First-principles data

formula; symmetry; case; method; remark; theoretical band gap [eV]; experiment
Ni2YMg2; #139; -; HSE06; -; 0.00; -
Zr2HfN3; #187; -; HSE06; -; 0.00; -
In2N; R-3m; on the lattice of Sc2N; HSEsol; -; 0.00; -
TiNbCN; #187; -; HSE06; -; 0.00; -
Ga2Y4N; #139; -; LDA; -; 0.00; -
CuRhMg4; #97; [110]–[001] shear strain: +2.25%; OFR2; -; 0.00; -
Rh2FeTa3; #123; lattice fixed to that of Hf3FeRh2; PBEsol; -; 0.00; -
RuRh3Pt4; P4/mmm; -; revTPSS; -; 0.00; -
Hg3STe2; #44; lattice fixed to that of Cd3STe2; LDA; -; 0.00; -
Ni3Fe3SbAs2; #189; -; HSE06; not the ground state; 0.00; -
BaAgAuS2; Cmme; -; B1WC; -; 1.68; -
CsIrTe2; R-3m; +1.5% uniaxial strain along [0001]; HSE06; -; 1.60; -
GaN; -; -1.2% [11-20] uniaxial strain; evGW0@r2SCAN; -; 3.44; unstrained GaN (P63mc): band gap = 3.3 eV (298 K)
AlPtNiTi; #216; at p = 8 GPa; vdW-DF-cx; -; 0.00; -
ScY2MgAs; #123; -; HISS; -; 0.00; -
ScHf2N; #194; lattice fixed to that of Hf2InN; MS1; -; 0.00; -
NbTa4VC6; #156; -; PBEsol; -; 0.00; -
Ga2Na5; #166; lattice fixed to that of Na5Sn2; PBEsol; -; 0.00; -
SnAg2MgTe4; #111; -; HSE06; -; 0.22; -
Li3Ga; Fm-3m; -; rMS-RPBEl; -; 0.00; -
TaRu4Al3; P4/mmm; -; MS0; -; 0.00; -
ZnS; #156; -; r2SCAN+D3(BJ); -; 2.74; ZnS (sphalerite, F-43m): band gap = 3.6 eV (at Γ)
Ba2Bi2O2S3; C2/m; -; r2SCAN0; -; 3.08; -
MgSr5O6; #12; -; PBEsol; -; 3.34; -
AlScO3; #11; under biaxial strain of +1.5% in the (100) plane; SCAN0; -; 7.66; -
CaMg2I6; #12; -; HSE06+D3; -; 4.55; -
AlAg2BS4; #82; under biaxial strain of -0.75% in the (001) plane; HSE06; -; 3.27; -
Ga2HgS2Se2; #5; -; LDA; -; 1.10; -
RbH2I; Pmmn; on the lattice of CsH2I; optB88-vdW; -; 4.22; -
InTa2; #139; -; HSE06; -; 0.00; -
In5As3S3; #25; -; HSE12; -; 1.24; -
Tl2Sc2SSe3; #156; -; HSE06; -; 1.22; -